Simulation summary

Formula, System, Method, Zn–Se distance to the leaving group [angstrom]
Zn(OH)(H2O)2-SeH in water, prior to attack on the bond marked by the dash, B3LYP-D4/C-PCM, 2.398